{"compound": "NbRh2Al", "space_group": "P4/mmm", "method": "DFT-r2SCAN", "formation energy [eV/atom]": -0.84}
{"compound": "Hf2InN", "space_group": "P63/mmc", "system": "W substituting for Hf, 1 in 16", "method": "vdW-DF2", "density of states within about 0.4 eV of the Fermi level [states/eV per atom]": 0.377}
{"compound": "ZrCuGa (11-20) surface", "space_group": "P-6m2", "system": "4.1 Å film", "method": "DFT-r2SCAN", "work function [eV]": 4.27}
{"compound": "Y2Pt4InGa", "space_group": "P-3m1", "method": "DFT-PBEsol", "volume [Å³/atom]": 19.0}
{"compound": "Mo2Ir3Co3", "space_group": "P-6m2", "system": "cobalt-site rhodium (Rh_Co), 1 in 9", "method": "DFT-r2SCAN", "lattice constant a [Å]": 5.378, "lattice constant c [Å]": 4.268, "mean distance from the doped site to its 12 nearest neighbours [Å]": 2.685, "change in volume per atom [%]": 0.908}
{"compound": "Nb10Si7", "space_group": "P-31m", "system": "neutral niobium self-interstitial (Nb_i), 34-atom cell", "method": "r2SCAN-L", "remark": "doubtful: the average over energy may be far from the value at the Fermi level itself, and can even change the other way", "density of states within about 0.4 eV of the Fermi level [states/eV per atom]": 0.513}
{"compound": "NbVNi6", "space_group": "P-6m2", "method": "DFT-PBEsol", "longitudinal speed of sound in a polycrystal [km/s]": 6.429, "transverse speed of sound in a polycrystal [km/s]": 3.377, "elastic Debye temperature [K]": 500.1}
{"compound": "Al5Si (10-10) surface", "space_group": "P-62m", "system": "4.2 Å film", "method": "r2SCAN+rVV10", "remark": "doubtful", "density of states within about 0.2 eV of the Fermi level [states/eV per atom]": 0.471}
{"compound": "Be8SeO7", "space_group": "P3m1", "method": "DFT-r2SCAN", "electron effective mass [m_e]": 0.59}
{"compound": "AuHf", "space_group": "P4/nmm", "system": "neutral oxygen interstitial (O_i), 32-atom cell, from the pure elements", "method": "vdW-DF-cx", "remark": "doubtful: it includes the strain energy of another functional's geometry", "formation energy [eV]": -5.09}
{"compound": "Cs2TcBr4I2", "space_group": "I4/mmm", "method": "PET-OMAD-S (machine-learned potential)", "lowest optical phonon at the zone centre (negative if imaginary) [cm⁻¹]": 34.35}
{"compound": "Ta2NbRu", "space_group": "Fm-3m", "system": "(110) surface, 6.8 Å film", "method": "r2SCAN+SOC", "work function [eV]": 4.59}
{"compound": "Sr2Zn3O5 (010) surface", "space_group": "Immm", "system": "8.4 Å film", "method": "DFT-PBEsol", "surface energy [J/m2]": 0.71}
{"compound": "CoSb2-type IrN2 (010) surface", "system": "4.9 Å film", "method": "DFT-PBEsol", "work function [eV]": 5.68}
{"compound": "CaNbIr2Al (100) surface", "space_group": "I-4m2", "system": "4.1 Å film", "method": "DFT-PBEsol", "calculated band gap [eV]": 0.00}
{"compound": "BaMnRhP2", "space_group": "I-4m2", "method": "DFT-PBEsol", "volume [Å³/atom]": 18.5}
{"compound": "Zr3CN2", "space_group": "P-6m2", "system": "P substituting for N (site 1 of 2), 1 in 12", "method": "DFT-r2SCAN", "remark": "doubtful: the average over energy may be far from the value at the Fermi level itself, and can even change the other way", "density of states within about 0.4 eV of the Fermi level [states/eV per atom]": 0.261}
{"compound": "Co2ZnSn4", "space_group": "R-3m", "method": "MACE-MPA-0 (machine-learned potential)", "bulk modulus [GPa]": 82}
{"compound": "ThSi2-type YSi2 (110) surface", "space_group": "I41/amd", "system": "8.3 Å film", "method": "DFT-HSE06", "remark": "doubtful: it includes the strain energy of another functional's geometry", "surface energy [J/m2]": 0.73}
{"compound": "ZrAuGe2", "space_group": "P4/mmm", "method": "HSE12s", "density of states within about 0.4 eV of the Fermi level [states/eV per atom]": 0.350}
{"compound": "Co11Cu3", "space_group": "P-6m2", "system": "copper-site gold (Au_Cu) (site 1 of 2), 11.1% Au", "method": "PBEsol+DMFT", "largest lasting moment of a d shell in the paramagnet [μB]": 1.072, "largest instantaneous moment of a d shell [μB]": 1.665}
{"compound": "Fe5Pt2PdNi2", "space_group": "P4mm", "method": "DFT-PBEsol", "formation energy [eV/atom]": -0.08}
{"compound": "MgNb2Ir2", "space_group": "P4/mbm", "system": "(100) surface, 11.5 Å film", "method": "DFT-PBEsol", "work function [eV]": 4.16}
{"compound": "Ni6Au2Cu2In5", "space_group": "P3m1", "system": "nickel-site cobalt (Co_Ni) (site 2 of 6), 1 in 18", "method": "DFT-PBEsol", "density of states within about 0.4 eV of the Fermi level [states/eV per atom]": 0.623, "spin polarisation near the Fermi level [%]": -7.97, "net spin moment of the cell [μB]": 1.081, "largest spin moment on one atom [μB]": 1.087}
{"compound": "Fr2RbNbTe4", "space_group": "I-42m", "system": "neutral Rb-on-Fr antisite, 32-atom cell, from the pure elements", "method": "DFT-HSE06", "formation energy [eV]": 0.00}
{"compound": "Hf2TaSe6", "system": "neutral selenium vacancy defect (Vac_Se) in a sheet, 36-atom cell", "method": "r2SCAN+SOC", "remark": "doubtful: the average over energy may be far from the value at the Fermi level itself, and can even change the other way", "density of states within about 0.4 eV of the Fermi level [states/eV per atom]": 0.436}
{"compound": "PrAlH6", "space_group": "R-3m", "method": "HSE03", "calculated band gap [eV]": 3.08}
{"compound": "Si2Te2I", "space_group": "P-1", "system": "two-dimensional crystal, 2 layers", "method": "HSE06+D3", "mean distance to the nearest neighbour [Å]": 2.434, "height between the outermost atoms [Å]": 13.17, "mean spacing of the layers [Å]": 7.839}
{"compound": "Sr2Ca2SbBiO (100) surface", "space_group": "I4mm", "system": "4.8 Å film", "method": "DFT-r2SCAN", "ionization potential [eV]": 3.08}
{"compound": "Pt5NiGeSi2", "space_group": "I-4m2", "method": "DFT-PBEsol", "lowest optical phonon at the zone centre (negative if imaginary) [cm⁻¹]": 61.96}
{"compound": "TiAlN (100) surface", "space_group": "I-4m2", "system": "4.2 Å film", "method": "HSEsol", "work function [eV]": 3.33}
{"compound": "Be3SeS2", "space_group": "C2/m", "method": "PET-OMat-S+D3(BJ) (machine-learned potential)", "formation energy [eV/atom]": -0.91}